DFT results

Q: What does r2SCAN+rVV10 give for substoichiometric antipolar Pbca ZrO2 missing 3.12% of its oxygen atoms, with the vacancies uncompensated (lattice-matched to the (001) plane of the polar phase at 0% biaxial strain, in its own lowest-energy orientation, Zr32O62 supercell)?
A: The effective coordination number of Zr is 6.6, the average bond length of Zr is 2.147 Å, the effective coordination number of O is 3.4 and the average bond length of O is 2.145 Å.

Task: estimate the r2SCAN+rVV10 result for perovskite SrZrO3 with 1 Zn for Zr and 1 O vacancy in 8 formula units (lowest arrangement found, stress-free, space group P1) (remark: not checked against measurements).
Answer: effective coordination number of Zr 5.8, maximum Zr displacement from the ideal position 0.18 Å, average Zn bond length 2.057 Å, minimum Zn bond distance d_min 2.009 Å, effective coordination number of Zn 5 and maximum Zn displacement from the ideal position 0.09 Å